First-principles data

## Ga2Ge2O7 (P21/c)
DFT (r2SCAN) results
electron density-of-states effective mass: 0.32 m0
CB effective density of states at 300 K: 4.4e+18 per cm³
energy offset of the second conduction band from the first: 2.16 eV
hole effective mass: 3.3 m0
hole density-of-states effective mass: 9.6 m0
effective DOS N_v (T = 300 K): 7.5e+20 per cm³

## Ac1 Nb2 O7 Tl1 (P4/mmm, No. 123)
DFT (r2SCAN) results
electron density-of-states effective mass: 1.6 m0
CB effective density of states at 300 K: 5.2e+19 per cm³
energy offset of the second conduction band from the first: 0.02 eV
hole effective mass: 2.1 m0
hole density-of-states effective mass: 4.9 m0
effective DOS N_v (T = 300 K): 2.7e+20 per cm³

## RbMgAlSb2 (C2/m)
r2SCAN+rVV10 results
electron density-of-states effective mass: 0.79 m0
CB effective density of states at 300 K: 1.8e+19 per cm³
energy offset of the second conduction band from the first: 0.14 eV
hole effective mass: 0.64 m0
hole density-of-states effective mass: 2.7 m0
effective DOS N_v (T = 300 K): 1.1e+20 per cm³

## Cs₂VOF₄·H₂O (C2/c, No. 15)
r2SCAN+U results
electron density-of-states effective mass: 6.4 m0
CB effective density of states at 300 K: 4e+20 per cm³
energy separation to the next conduction band of the same spin: 0.01 eV
opposite-spin CB edge relative to the overall CB minimum: 0.76 eV
hole density-of-states effective mass: 23 m0
effective DOS N_v (T = 300 K): 2.7e+21 per cm³

## orthorhombic Zr₂WO₄(PO₄)₂
DFT (r2SCAN) results
electron density-of-states effective mass: 6.3 m0
CB effective density of states at 300 K: 4e+20 per cm³
energy offset of the second conduction band from the first: 0.00 eV
hole effective mass: 12 m0
hole density-of-states effective mass: 9.7 m0
effective DOS N_v (T = 300 K): 7.6e+20 per cm³

## TcP2O7 (P21)
DFT (r2SCAN) results
electron density-of-states effective mass: 5.2 m0
CB effective density of states at 300 K: 3e+20 per cm³
energy separation to the next conduction band of the same spin: 0.01 eV
hole effective mass: 7.1 m0
hole density-of-states effective mass: 6.9 m0
effective DOS N_v (T = 300 K): 4.6e+20 per cm³

## Pu2 Sc1 Te6 Tl3 (C2/m, No. 12)
r2SCAN+rVV10 results
electron density-of-states effective mass: 5.6 m0
CB effective density of states at 300 K: 3.3e+20 per cm³
energy separation to the next conduction band of the same spin: 0.01 eV
hole effective mass: 0.60 m0
hole density-of-states effective mass: 0.62 m0
effective DOS N_v (T = 300 K): 1.2e+19 per cm³

## ordered Rb₀.₄Na₀.₆I (C2/m, No. 12)
r2SCAN+rVV10 results
electron density-of-states effective mass: 0.32 m0
CB effective density of states at 300 K: 4.6e+18 per cm³
energy offset of the second conduction band from the first: 1.22 eV
hole effective mass: 1.8 m0
hole density-of-states effective mass: 2.3 m0
effective DOS N_v (T = 300 K): 8.6e+19 per cm³

## CsPmMnBr6 (P312)
r2SCAN+U+rVV10 results
electron density-of-states effective mass: 0.77 m0
CB effective density of states at 300 K: 1.7e+19 per cm³
energy separation to the next conduction band of the same spin: 0.48 eV
opposite-spin CB edge relative to the overall CB minimum: 0.14 eV
hole effective mass: 7.7 m0
hole density-of-states effective mass: 6.1 m0

## K2 O7 Te2 (Imma, No. 74)
DFT (r2SCAN) results
electron density-of-states effective mass: 0.49 m0
CB effective density of states at 300 K: 8.7e+18 per cm³
energy offset of the second conduction band from the first: 3.06 eV
hole effective mass: 2.3 m0
hole density-of-states effective mass: 3.8 m0
effective DOS N_v (T = 300 K): 1.9e+20 per cm³

## F4 Fe1 (P2₁2₁2₁, No. 19)
r2SCAN+U results
electron density-of-states effective mass: 11 m0
CB effective density of states at 300 K: 9.5e+20 per cm³
energy separation to the next conduction band of the same spin: 0.00 eV
opposite-spin CB edge relative to the overall CB minimum: 1.02 eV
hole effective mass: 1.6 m0
hole density-of-states effective mass: 1.1 m0

## Cs2 I4 Pt1 (I4/mmm, No. 139)
r2SCAN+rVV10 results
electron density-of-states effective mass: 2.2 m0
CB effective density of states at 300 K: 8e+19 per cm³
energy offset of the second conduction band from the first: 2.85 eV
hole effective mass: 4.1 m0
hole density-of-states effective mass: 5.4 m0
effective DOS N_v (T = 300 K): 3.1e+20 per cm³

## Ba2Sr(BO3)2 (R-3m)
DFT (r2SCAN) results
electron density-of-states effective mass: 0.58 m0
CB effective density of states at 300 K: 1.1e+19 per cm³
energy offset of the second conduction band from the first: 0.99 eV
hole effective mass: 1.9 m0
hole density-of-states effective mass: 2.6 m0
effective DOS N_v (T = 300 K): 1.1e+20 per cm³

## As1 Ni1 O6 Sb1 (P-31c, No. 163)
r2SCAN+U results
electron density-of-states effective mass: 0.31 m0
CB effective density of states at 300 K: 4.4e+18 per cm³
energy separation to the next conduction band of the same spin: 1.28 eV
hole effective mass: 3.2 m0
hole density-of-states effective mass: 7.0 m0
effective DOS N_v (T = 300 K): 4.7e+20 per cm³

## Cr1 Fe1 O6 Y2 (P2₁/c, No. 14)
r2SCAN+U results
electron density-of-states effective mass: 3.8 m0
CB effective density of states at 300 K: 1.9e+20 per cm³
energy separation to the next conduction band of the same spin: 0.00 eV
opposite-spin CB edge relative to the overall CB minimum: 1.74 eV
hole effective mass: 3.9 m0
hole density-of-states effective mass: 4.5 m0

## beta-BaHf(PO₄)₂
DFT (r2SCAN) results
electron density-of-states effective mass: 0.81 m0
CB effective density of states at 300 K: 1.8e+19 per cm³
energy offset of the second conduction band from the first: 0.64 eV
hole effective mass: 6.4 m0
hole density-of-states effective mass: 15 m0
effective DOS N_v (T = 300 K): 1.4e+21 per cm³

## Ir1 Li3 Mg2 O6 (C2/m, No. 12)
DFT (r2SCAN) results
electron density-of-states effective mass: 6.3 m0
CB effective density of states at 300 K: 4e+20 per cm³
energy separation to the next conduction band of the same spin: 0.12 eV
hole effective mass: 3.5 m0
hole density-of-states effective mass: 11 m0
effective DOS N_v (T = 300 K): 9.6e+20 per cm³

## F4 Rb1 Sc1 (Cmcm, No. 63)
DFT (r2SCAN) results
electron density-of-states effective mass: 4.2 m0
CB effective density of states at 300 K: 2.1e+20 per cm³
energy offset of the second conduction band from the first: 0.46 eV
hole effective mass: 8.7 m0
hole density-of-states effective mass: 13 m0
effective DOS N_v (T = 300 K): 1.1e+21 per cm³

## B2 Dy2 Na2 O10 Te1 (P2₁/c, No. 14)
DFT (r2SCAN) results
electron density-of-states effective mass: 0.70 m0
CB effective density of states at 300 K: 1.5e+19 per cm³
energy offset of the second conduction band from the first: 0.60 eV
hole effective mass: 16 m0
hole density-of-states effective mass: 19 m0
effective DOS N_v (T = 300 K): 2e+21 per cm³

## LiEu2(CN2)Br3 (Fd-3m)
DFT (r2SCAN) results
electron density-of-states effective mass: 0.61 m0
CB effective density of states at 300 K: 1.2e+19 per cm³
energy separation to the next conduction band of the same spin: 0.00 eV
opposite-spin CB edge relative to the overall CB minimum: 0.42 eV
hole density-of-states effective mass: 43 m0
effective DOS N_v (T = 300 K): 7.1e+21 per cm³

## Bi2 Ca1 Te4 (R-3m, No. 166)
r2SCAN+rVV10 results
electron density-of-states effective mass: 0.26 m0
CB effective density of states at 300 K: 3.3e+18 per cm³
energy offset of the second conduction band from the first: 0.27 eV
hole effective mass: 0.58 m0
hole density-of-states effective mass: 0.60 m0
effective DOS N_v (T = 300 K): 1.2e+19 per cm³

## C₁₀H₇N₃O₅Zn (Cc, No. 9)
r2SCAN+rVV10 results
electron density-of-states effective mass: 8.9 m0
CB effective density of states at 300 K: 6.7e+20 per cm³
energy offset of the second conduction band from the first: 0.13 eV
hole effective mass: 15 m0
hole density-of-states effective mass: 12 m0
effective DOS N_v (T = 300 K): 1.1e+21 per cm³

## CsLiTl2Br8 (R32)
r2SCAN+rVV10 results
electron density-of-states effective mass: 0.59 m0
CB effective density of states at 300 K: 1.1e+19 per cm³
energy offset of the second conduction band from the first: 0.23 eV
hole effective mass: 2.3 m0
hole density-of-states effective mass: 3.1 m0
effective DOS N_v (T = 300 K): 1.4e+20 per cm³

## K4 P4 Sr2 Ti1 (Cc, No. 9)
r2SCAN+rVV10 results
electron density-of-states effective mass: 6.7 m0
CB effective density of states at 300 K: 4.4e+20 per cm³
energy offset of the second conduction band from the first: 0.05 eV
hole effective mass: 4.8 m0
hole density-of-states effective mass: 3.9 m0
effective DOS N_v (T = 300 K): 2e+20 per cm³

## Cu1 La2 Rb1 S1 Se3 (Cmcm, No. 63)
r2SCAN+rVV10 results
electron density-of-states effective mass: 0.80 m0
CB effective density of states at 300 K: 1.8e+19 per cm³
energy offset of the second conduction band from the first: 0.00 eV
hole effective mass: 4.1 m0
hole density-of-states effective mass: 6.2 m0
effective DOS N_v (T = 300 K): 3.8e+20 per cm³

## Cl2 Cu3 O6 Se2 (P-1, No. 2)
DFT (r2SCAN) results
electron density-of-states effective mass: 9.3 m0
CB effective density of states at 300 K: 7.2e+20 per cm³
energy separation to the next conduction band of the same spin: 0.01 eV
hole effective mass: 5.5 m0
hole density-of-states effective mass: 5.7 m0
effective DOS N_v (T = 300 K): 3.4e+20 per cm³

## C12H24Al2F12N24Zn3 (R-3)
r2SCAN+rVV10 results
electron density-of-states effective mass: 13 m0
CB effective density of states at 300 K: 1.2e+21 per cm³
energy offset of the second conduction band from the first: 0.00 eV
hole effective mass: 11 m0
hole density-of-states effective mass: 11 m0
effective DOS N_v (T = 300 K): 8.7e+20 per cm³

## Cs1 Ir1 O6 Te1 (Imma, No. 74)
DFT (r2SCAN) results
electron density-of-states effective mass: 1.5 m0
CB effective density of states at 300 K: 4.4e+19 per cm³
energy separation to the next conduction band of the same spin: 0.00 eV
hole effective mass: 2.8 m0
hole density-of-states effective mass: 3.8 m0
effective DOS N_v (T = 300 K): 1.9e+20 per cm³

## Bi3 Br2 O4 Tl1 (Amm2, No. 38)
DFT (r2SCAN) results
electron density-of-states effective mass: 0.41 m0
CB effective density of states at 300 K: 6.7e+18 per cm³
energy offset of the second conduction band from the first: 0.75 eV
hole effective mass: 1.9 m0
hole density-of-states effective mass: 3.7 m0
effective DOS N_v (T = 300 K): 1.8e+20 per cm³

## beta-Sr₂VO₄
r2SCAN+U results
electron density-of-states effective mass: 7.5 m0
CB effective density of states at 300 K: 5.1e+20 per cm³
energy separation to the next conduction band of the same spin: 0.00 eV
hole density-of-states effective mass: 21 m0
effective DOS N_v (T = 300 K): 2.5e+21 per cm³
E(VB) − E(VB−1) in the spin channel of the valence-band maximum: 0.00 eV

## Ba1 F4 H2 O2 Te1 (Pmn2₁, No. 31)
DFT (r2SCAN) results
electron density-of-states effective mass: 7.7 m0
CB effective density of states at 300 K: 5.3e+20 per cm³
energy offset of the second conduction band from the first: 0.00 eV
hole effective mass: 19 m0
hole density-of-states effective mass: 26 m0
effective DOS N_v (T = 300 K): 3.3e+21 per cm³

## KSbF6 (Ia-3)
DFT (r2SCAN) results
electron density-of-states effective mass: 0.90 m0
CB effective density of states at 300 K: 2.2e+19 per cm³
energy offset of the second conduction band from the first: 0.79 eV
hole effective mass: 35 m0
hole density-of-states effective mass: 17 m0
effective DOS N_v (T = 300 K): 1.7e+21 per cm³